Computed values

Q: What does GGA-PBEsol give for TiPtNiZn [I-4m2] (-0.75% uniaxial strain along [100])?
A: The volume is 13.3 Å³ per atom.

Q: What does optB88-vdW give for Cd3Sn3Se5Te [P3m1] (lattice parameters set to Cd3Zn3Se5Te values)?
A: The density of states within about 0.4 eV of the Fermi level is 0.305 states/eV per atom.

Q: What does SCAN+rVV10 give for ordered In0.25Al0.75P0.75As0.25 [R3m]?
A: The formation energy is -0.57 eV per atom.

Q: What does MACE-MPA-0 (machine-learned potential) give for CaPd2PAs [I4mm]?
A: The lowest optical phonon at the zone centre (negative if imaginary) is 51.05 cm⁻¹.

Q: What does r2SCAN+SOC give for Cu2Au2Ag [C2/c] (+1.5% biaxial strain in the (001) plane, other dimensions held)?
A: The density of states within about 0.2 eV of the Fermi level is 0.276 states/eV per atom.

Q: What does r2SCAN+D3(BJ) give for ordered La2P0.5Sb0.5Bi [P2/m]?
A: The volume is 33.6 Å³ per atom.

Q: What does PET-OMat-S (machine-learned potential) give for TiNbMoZn [P4mm] (-3% uniaxial strain along [001])?
A: The volume is 16.1 Å³ per atom.

Task: estimate the GGA-PBEsol result for CrAu5 [Pmmm] (remark: doubtful: it relaxed to a cell whose proportions differ from the given one's by over 8%).
Answer: net magnetic moment 0.00 μB per atom